Computed values

Hf5ZrS8 (space group Pm) / r²SCAN / volume: 20 Å³/atom
Mn1 Se12 W5 (space group P$\bar{6}$2m, no. 189) / r²SCAN+rVV10 (remark: the magnetic order is undecided) / largest atomic moment: 2.39 μB / magnetisation: 0.03 T / size of the spin polarisation at Fermi level: 100 % / lead of parallel spins over the best other order: 0.7 meV per magnetic atom
B6 Nd2 Re3 (11$\bar{1}$) surface (space group C2/c, no. 15) / RPBE / adsorption energy of O by RPBE: -1.48 eV / adsorption energy of C by RPBE: 0.98 eV / adsorption energy of C less that of O by RPBE: 2.46 eV
Zr2N2Te (space group C2/c) / HSE06 / theoretical band gap: 1.2 eV
CsLiSn2 (space group R-3m) / r²SCAN+rVV10 / density: 4.53 g/cm³ / energy above competing phases: 56 meV/atom / cohesive energy: 2.69 eV/atom / states at Fermi level: 0.04 per eV per atom
Si6 W5 (space group I4/mmm, no. 139) / r²SCAN / shear modulus: 184 GPa / Young's modulus: 443 GPa
Pb1 Pt3 Sn5 (space group P4/nmm, no. 129) / r²SCAN / magnetic moment: 0.0 μB/atom
Ga1 Na1 Te2 (space group I4/mcm, no. 140) / r²SCAN+rVV10 / density: 5.10 g/cm³ / energy above competing phases: -3 meV/atom / cohesive energy: 3.00 eV/atom
Ca6AlSi2 (space group Pnma) / r²SCAN / formation energy: -0.4 eV/atom
TcAs2 (space group Pnnm) / optB88-vdW / formation energy: -0.2 eV/atom
Hf3 Li2 Te7 (space group R3, no. 146), Cu interstitial defect (Cu$_\text{i}$) / r²SCAN+rVV10 (remark: may include the filling of a band) / binding energy of one added Cu atom: -0.41 eV
Zr8Ru2N5 (space group P-3m1), (01-12) surface / r²SCAN / surface energy: 1.8 J/m2
Bi16 Cu4 Li6 Mg5 Ni14 (0001) surface (space group R$\bar{3}$m, no. 166) / r²SCAN (remark: on (0001), next to Bi, Cu and Ni) / energy of H2's fragments side by side in r2SCAN: 0.35 eV
Sr4PtBO3N (space group P4/nmm) / r²SCAN+rVV10 / shear modulus: 63 GPa / Young's modulus: 159 GPa
Mn3 O18 Te3 Y2 (space group P321, no. 150) / r²SCAN+rVV10 / shear modulus: 61 GPa / Young's modulus: 156 GPa
Al4 Ga1 Ge1 Ti2 (space group C2/m, no. 12) / PBEsol / formation energy: -0.4 eV/atom